DFT results

ordered In0.75Ga0.25S in P3m1 | PBE+D3(BJ) | harmonic average of the effective mass of holes over crystal directions: 0.294 m_0